With scalar-relativistic r²SCAN, we obtain for the isolated neutral Ga–Se diatomic system (interaction energy as a fraction of the bare internuclear repulsion, lowest state identified) (remark: not checked against measurements) a φ(r = 2 Å) of -0.000415.
Calculations on the isolated neutral Ar–Ru diatomic system (interaction energy as a fraction of the bare internuclear repulsion, lowest state identified) with scalar-relativistic r²SCAN (remark: not checked against measurements) yield a φ(r = 0.6 Å) of 0.0433, a φ(r = 0.7 Å) of 0.0307, a φ(r = 0.8 Å) of 0.0212, a φ(r = 0.9 Å) of 0.0144, a φ(r = 1 Å) of 0.0100 and a φ(r = 1.1 Å) of 0.00706.
Calculations on the isolated neutral Si–Sc diatomic system (interaction energy as a fraction of the bare internuclear repulsion, lowest state identified) with scalar-relativistic r²SCAN (remark: not checked against measurements) yield a φ(r = 1.6 Å) of 0.00150, a φ(r = 1.8 Å) of 9.68e-05, a φ(r = 2 Å) of -0.000672 and a φ(r = 2.2 Å) of -0.00107.
Calculations on the isolated neutral H–K diatomic system (interaction energy as a fraction of the bare internuclear repulsion, lowest state identified) with scalar-relativistic r²SCAN (remark: not checked against measurements) yield a φ(r = 0.25 Å) of 0.306, a φ(r = 0.3 Å) of 0.262, a φ(r = 0.35 Å) of 0.223, a φ(r = 0.4 Å) of 0.188, a φ(r = 0.45 Å) of 0.158 and a φ(r = 0.5 Å) of 0.132.
Calculations on the isolated neutral Rb–Hf diatomic system (interaction energy as a fraction of the bare internuclear repulsion, lowest state identified) with scalar-relativistic r²SCAN (remark: not checked against measurements; lacks spin-orbit coupling, which matters here) yield a φ(r = 3 Å) of -1.89e-05.
Calculations on the isolated neutral Ar–Ge diatomic system (interaction energy as a fraction of the bare internuclear repulsion, lowest state identified) with scalar-relativistic r²SCAN (remark: not checked against measurements) yield a φ(r = 1.1 Å) of 0.00890, a φ(r = 1.2 Å) of 0.00650, a φ(r = 1.3 Å) of 0.00470, a φ(r = 1.4 Å) of 0.00337, a φ(r = 1.5 Å) of 0.00242 and a φ(r = 1.6 Å) of 0.00173.
Calculations on the isolated neutral Kr–Nb diatomic system (interaction energy as a fraction of the bare internuclear repulsion, lowest state identified) with scalar-relativistic r²SCAN (remark: not checked against measurements) yield a φ(r = 2.2 Å) of 0.000151, a φ(r = 2.4 Å) of 5.3e-05, a φ(r = 2.6 Å) of 1.01e-05 and a φ(r = 2.8 Å) of -6.06e-06.